Calculations on a (010)-oriented surface of ordered GeSe0.5Te0.5 [Cm, #8] (4.0 Å film) with DFT-HSE06 yield an average distance from each atom to its closest neighbor of 2.605 angstrom, a distance between the top and bottom atomic planes of the slab of 1.964 angstrom and a separation of the closest pair of atoms of 2.557 angstrom.